| crystal | space group | theory | energy relative to the P-4m2 order with 33% unlike pairs [meV/atom] |
|---|---|---|---|
| tetragonal ordered InSb0.5As0.5 | I-42m, #121 | GGA-PBE | -2.515 |